Calculated properties

Task: estimate the HSE06 result for L12 VPd3.
Answer: density of states within about 0.2 eV of the Fermi energy 0.738 states/eV per atom, spin polarization near the Fermi level 37.72 % and largest atomic spin magnetic moment 2.159 μB